PBEsol+D3(BJ) gives rhombohedral SrBaTe2 (R-3m) (remark: doubtful: it includes the strain energy of another functional's geometry) a structural energy difference relative to the P4/mmm form of -19.07 meV/atom.

BEEF-vdW gives Pt5Zn (C2/m) a density of states within about 0.2 eV of the Fermi energy of 0.963 states/eV per atom.

PBEsol gives cubic AlTiSr2O6 (Fm-3m) a bulk resistivity at room temperature of 29.6 μΩ cm.

r2SCAN+D3(BJ)-ATM gives Zn2SnSe4 (I-4) (at 6 GPa) a direction-averaged optical dielectric constant of 7.674 and a n_avg (long-wavelength limit, mean over directions) of 2.770.

PBEsol gives Ca2Cu3Si (R-3m) (remark: without LO-TO splitting) a top zone-centre optical mode of 263 cm⁻¹.

r2SCAN gives monoclinic Al4Zr3Hf (Cm) a minimum optical phonon frequency ω_min at the Γ point (imaginary modes negative) of 47.00 cm⁻¹.

HSE06 gives tetragonal PtTaZr (P4/nmm) an elastic stiffness constant C33 of 236.7 GPa, an elastic stiffness constant C44 of 54.24 GPa, a Voigt-Reuss-Hill Poisson ratio ν_VRH of 0.340, a polycrystalline P-wave velocity of 4.318 km s⁻¹, an isotropic aggregate VS of 2.127 km s⁻¹ and a Debye temperature derived from elastic moduli of 266.5 K.

HSE06 predicts that tetragonal InAg2BSe4 (I-4) has a volume of 23.6 Å^3/atom.

r2SCAN gives rhombohedral ZrBi2BaO6 (R-3) (at 4.5 GPa) a minimum optical phonon frequency ω_min at the Γ point (imaginary modes negative) of 46.00 cm⁻¹, a direction-averaged optical dielectric constant of 4.872, a n_avg (long-wavelength limit, mean over directions) of 2.207 and a ne − no of -0.053.

SevenNet-0 (machine-learned potential) predicts that CaNiSi2 (R3m) has a Voigt–Reuss–Hill shear modulus of 26.56 GPa, an aggregate Young's modulus Y (VRH) of 70.97 GPa, an elastic stiffness constant C11 of 126.2 GPa, an elastic stiffness constant C12 of 70.62 GPa, an elastic stiffness constant C13 of 48.81 GPa and an elastic stiffness constant C33 of 84.27 GPa.

LDA gives tetragonal GaAgCa2 (P4/mmm) a volume of 22.7 Å^3/atom.

r2SCAN+SOC gives HfCuGeSi (P4/nmm) a density of states within about 0.2 eV of the Fermi energy of 0.369 states/eV per atom.